| crystal | case | method | remark | result |
|---|---|---|---|---|
| CoCp2 adsorbed on fluorinated monoclinic ZrO2(-111), with 18.0 F per nm² | coverage 0.75 per nm², intact | r2SCAN+rVV10 | not checked against measurements; the gap nearly closes, so it's sensitive to the cell and method; the surface is metastable, as it has a lower form; a bond of the surface opens | adsorption energy (negative if bound) -1.15 eV |
| iPrOH adsorbed on hydroxylated monoclinic HfO2(001), with 7.6 bridging OH per nm² | adsorbed without dissociation, 0.95/nm² | rev-vdW-DF2//r2SCAN+rVV10 | not checked against measurements | adsorption energy (negative if bound) -1.10 eV |
| MeCpPtMe3 + clean Al(111) adsorption system | adsorbed without dissociation, 0.91/nm² | vdW-DF2 | the same calculation in r2SCAN+rVV10 missed its lab check; at best metastable, as a reacted form is lower in r2SCAN+rVV10 | adsorption energy (negative if bound) -0.52 eV |
| Si2H6* on Si-terminated C54-TiSi2(111) with 10.3 preadsorbed CH3* per nm² | cell cross-section 1.36 nm^2 | RPBE//rev-vdW-DF2 | the same calculation in rev-vdW-DF2 missed its lab check on clean surfaces; the surface itself rearranges; the layer rearranges into a lower form than its reference; an adsorbed state may be short-lived; the layer has a lower arrangement that the search missed; may include a further rebuilding of the surface | adsorption energy (negative if bound) 0.18 eV |
| SiH3N(CH3)2 adsorbed on Si-terminated IrSi(011) (axes b < a < c) precovered with 19.1 Ir per nm² | 1.57 nm² cell | RPBE//rev-vdW-DF2 | the same calculation in rev-vdW-DF2 missed its lab check on clean surfaces; it may split as it lands | adsorption energy (negative if bound) -0.54 eV |
| CH3CH(CH3)OH adsorbed on Mo(110) precovered with 1.8 CH2CHCHCH2 per nm² | 1.12 nm² cell | RPBE//rev-vdW-DF2 | the same calculation in rev-vdW-DF2 missed its lab check on clean surfaces; the layer has a lower arrangement that the search missed | adsorption energy (negative if bound) 0.18 eV; change in adsorption energy from the clean surface (positive if weaker) 0.31 eV |
| MoOCl4 adsorbed on Si-terminated tetragonal MoSi2(112) precovered with 6.5 CH3 per nm² | 1.24 nm² cell | RPBE//rev-vdW-DF2 | the same calculation in rev-vdW-DF2 missed its lab check on clean surfaces; the surface itself rearranges; the layer rearranges into a higher form than its reference, and a lower one may exist; an adsorbed state may be short-lived; the layer has a lower arrangement that the search missed; may include a further rebuilding of the surface | adsorption energy (negative if bound) 1.66 eV |
| TaF5 adsorbed on Al-terminated Al3Ta(110) precovered with 17.9 Ta per nm² | cell cross-section 1.4 nm^2 | RPBE//rev-vdW-DF2 | the same calculation in rev-vdW-DF2 missed its lab check on clean surfaces; an adsorbed state may be short-lived; it may split as it lands | adsorption energy (negative if bound) -2.93 eV; change in adsorption energy from the clean surface (positive if weaker) -2.05 eV |
| SiH3Cl on Co/Si-terminated CoSi(100) + 0.6 iPr-dad/nm² precoverage | 1.56 nm² cell, iPr-dad: 1,4-diisopropyl-1,4-diazabutadiene | optB88-vdW//rev-vdW-DF2 | the same calculation in rev-vdW-DF2 missed its lab check on clean surfaces; it may split as it lands | adsorption energy (negative if bound) -1.69 eV |
| Ni(CO)4(ads) on NiAl(110) with Al/Ni termination | - | rev-vdW-DF2 | this method missed its lab check | adsorption energy (negative if bound) -1.73 eV; formation energy (against Ni(s), CH4(g), H2O(g) and H2(g)) 6.43 eV |
| NH3 adsorbed on the (111) face of iridium already covered with 1.9 cyclopentadienyl ligands per square nanometer | cell cross-section 1.61 nm^2 | RPBE//rev-vdW-DF2 | the same calculation in rev-vdW-DF2 missed its lab check on clean surfaces; the layer has a lower arrangement that the search missed | adsorption energy (negative if bound) -0.30 eV |
| SiH4 adsorbed on Si-terminated CoSi2(111) precovered with 4.0 (Cp) per nm² | cell cross-section 1.49 nm^2 | RPBE//rev-vdW-DF2 | the same calculation in rev-vdW-DF2 missed its lab check on clean surfaces; the layer has a lower arrangement that the search missed | adsorption energy (negative if bound) 0.17 eV |
| EtSH adsorbed on bare tetragonal SrTiO3(001), TiO2-ended | coverage 0.83 per nm², intact | ωB97M-V//r2SCAN+rVV10 | not checked against measurements; the real surface's reconstruction is left out | adsorption energy (negative if bound) -1.07 eV |
| Rh(EtCp)(CO)2 adsorbed on Rh(111) precovered with 10.2 O per nm² | cell cross-section 1.57 nm^2 | RPBE//rev-vdW-DF2 | the same calculation in rev-vdW-DF2 missed its lab check on clean surfaces | adsorption energy (negative if bound) 0.15 eV |
| Al(C2H5)Br2 on aluminum-terminated D0₂₃-structured ZrAl3(110) | - | optB88-vdW//rev-vdW-DF2 | the same calculation in rev-vdW-DF2 missed its lab check | adsorption energy (negative if bound) -2.09 eV; formation energy (against Al(s), HBr(g), CH4(g) and H2(g)) -3.08 eV |
| CO adsorbed on AlN(0001), with OH on three in four of the top Al atoms and H2O on the rest | coverage 1.00 per nm², intact | ωB97M-V//r2SCAN+rVV10 | not checked against measurements; the slab has an unscreened polarization field; the surface is metastable, as it has a lower form | adsorption energy (negative if bound) -0.15 eV |
| Si2Cl6 adsorbed on Si-terminated TaSi2(10-12) precovered with 6.5 Br per nm² | cell cross-section 1.53 nm^2 | r2SCAN+rVV10//rev-vdW-DF2 | the same calculation in rev-vdW-DF2 missed its lab check on clean surfaces | adsorption energy (negative if bound) -0.49 eV; change in adsorption energy from the clean surface (positive if weaker) 0.05 eV |
| WF6 adsorbed on low-cristobalite SiO2(101) with a surface Si–H density of 4.9 nm⁻² | adsorbed without dissociation, 0.61/nm² | RPBE-D3//r2SCAN+rVV10 | not checked against measurements | adsorption energy (negative if bound) -0.28 eV |
| N2 on hydroxylated bixbyite In2O3(111) with 3.4 bridging OH per nm² | adsorbed without dissociation, 0.56/nm² | RPBE-D3//r2SCAN+rVV10 | not checked against measurements | adsorption energy (negative if bound) -0.13 eV |
| Si(OEt)4 adsorbed on bare GaN(10-10) | adsorbed without dissociation, 0.55/nm² | r2SCAN+rVV10 | not checked against measurements; partly dissociated, with a bond stretched by over 18% | adsorption energy (negative if bound) -3.61 eV |
| atomic Cl adsorbed on Si-terminated NiSi2(111) precovered with 9.5 Cl per nm² | 1.15 nm² cell | RPBE//rev-vdW-DF2 | the same calculation in rev-vdW-DF2 missed its lab check on clean surfaces; the surface itself rearranges | adsorption energy (negative if bound) -1.61 eV; change in adsorption energy from the clean surface (positive if weaker) 1.61 eV |
| O2 adsorbed on Ru(10-15) precovered with 1.8 (EtCp) per nm² | 1.69 nm² cell | r2SCAN+rVV10//rev-vdW-DF2 | the same calculation in rev-vdW-DF2 missed its lab check on clean surfaces; an adsorbed state may be short-lived; it may split as it lands | adsorption energy (negative if bound) -2.27 eV |
| Al(NMe2)3 adsorbed on Si(111), with one H on each top Si atom | adsorbed without dissociation, 0.87/nm² | HSE06-D3//r2SCAN+rVV10 | not checked against measurements; counts from the monomer, though the vapour can be largely dimers | adsorption energy (negative if bound) -0.76 eV |
| NH2/fluorinated hexagonal La2O3(0001), 15.0 nm⁻² F | adsorbed without dissociation, 0.83/nm² | ωB97M-V//r2SCAN+rVV10 | not checked against measurements; one of several forms of this termination; the surface is metastable, as it has a lower form | adsorption energy (negative if bound) -0.75 eV |